{"compound": "rock-salt HfN", "system": "(0 0 1) slab, slab thickness = 13.6 Å", "method": "GGA-PBEsol", "remark": "doubtful: it includes the strain energy of another functional's geometry", "surface energy [J/m2]": 1.78}
{"compound": "HMoV", "space_group": "Cm", "system": "(0 1 0) slab, slab thickness = 6.3 Å", "method": "GGA-PBE", "distance between the film's outermost nuclei [Å]": 5.400, "shortest distance between two atoms [Å]": 1.752}
{"compound": "Mo2N6WZr3", "space_group": "P1", "system": "neutral antisite Mo on the Zr sublattice (Mo_Zr) (site 2 of 3), 36 atoms/cell", "method": "r2SCAN meta-GGA", "mean outward shift of the defect site's first shell of neighbours [Å]": -0.026, "largest shift of a host atom [Å]": 0.082}
{"compound": "GeSiCSn", "space_group": "P3m1", "system": "(11-20) surface, 7.4 Å film", "method": "PBE+D3(BJ)", "ionization energy [eV]": 4.53}
{"compound": "theta-Al2O3", "system": "N-on-O substitution (N_O) (site 2 of 3), 8.33% N doping", "method": "PBE+D4", "net spin moment of the cell [μB]": 1, "largest spin moment on one atom [μB]": 0.881}
{"compound": "CuO6V2", "space_group": "P-1", "system": "(1 0 0) slab, slab thickness = 6.9 Å", "method": "GGA-PBEsol", "net magnetic moment [μB/atom]": 0.11}
{"compound": "C2Mo3P", "space_group": "R32", "method": "GGA-PBE", "density of states within about 0.4 eV of the Fermi level [states/eV per atom]": 0.295}
{"compound": "AgAuK4Sb2", "space_group": "C2/m", "method": "vdW-DF-C09", "mean electron effective mass [m_e]": 0.34}
{"compound": "rock-salt RbBr", "space_group": "Fm-3m", "system": "(110) surface, 9.9 Å film", "method": "PBE0@PBE", "electron affinity [eV]": 1.13}
{"compound": "C2Na2Pt", "space_group": "P-3m1", "system": "neutral Cu at an interstitial site (Cu_i), pure-element reservoirs, 30-atom supercell", "method": "GGA-PBEsol", "remark": "doubtful: it includes the strain energy of another functional's geometry", "formation energy [eV]": 0.58}
{"compound": "NiPd5", "space_group": "P-3m1", "method": "WC", "net magnetic moment [μB/atom]": 0.39}
{"compound": "zinc-blende SeZn", "space_group": "F-43m", "system": "Cu-on-Zn substitution (Cu_Zn), 1/16 substitution", "method": "DFT-LDA", "remark": "doubtful: it includes the strain energy of another functional's geometry", "substitution energy [eV]": 1.47}